{"formula": "Al2InGa3As2Sb4", "sg": "C2", "xc": "PBEsol", "heat of formation [eV/atom]": 0.02}
{"formula": "Sr2Ru2As2N", "sg": "C2/m", "case": "phosphorus-for-arsenic substitution (P_As), 1 in 8", "xc": "r2SCAN", "substitution energy [eV]": -0.37}